Simulation summary

Crystal; Case; Method; Remark; Result
hydroxylated α-cristobalite SiO₂(101) (single silanols, 4.9 OH/nm²); "surface O atom (bonded to Si, and to Mo of the adsorbate; 0.1 Å above the adsorbate-free surface's top heavy atom) beside the adsorbed product of the step O-MoOCl3* + NH3 → O-MoOCl2(NH2)* + HCl (earlier: MoOCl4 binds at O-H and loses Cl as HCl), adsorbed at an areal density of 0.61/nm²"; PBEsol ΔSCF on r²SCAN+rVV10 geometries; "its lab check passed, but had no case like this; the product may have lower forms"; "O 1s binding energy (referenced to the vacuum level of the adsorbate-free surface, calibrated to one measured line) 537.35 eV; XPS chemical shift of O 1s from the substrate component -0.59 eV"
Pd_2 on fully CH₃-terminated Si(111) (one CH₃ on each top Si atom); -; r²SCAN+rVV10; "a lower structure may have been missed; this method missed its lab check; reactions weren't searched for, so a lower one may exist"; energy of the configuration with broken surface bonds relative to the lowest-energy intact one -2.58 eV
gas-phase dissociative ionization e⁻ + Ru(CO)4(SMe2) → Ru(CO)3(SMe2) + CO⁺ + 2 e⁻; -; PBE0-D3(BJ)//ωB97X-D3(BJ); not checked against measurements; Eth (thermochemical, 0 K) 15.28 eV
single gas-phase pair of neutral He and Hf atoms; lowest state identified, spin-unrestricted SCF; scalar-relativistic r²SCAN; -; "net number of unpaired electrons at 0.8 Å 2; net number of unpaired electrons at 0.9 Å 2; net number of unpaired electrons at 1 Å 2; net number of unpaired electrons at 1.1 Å 2; net number of unpaired electrons at 1.2 Å 2; net number of unpaired electrons at 1.3 Å 2"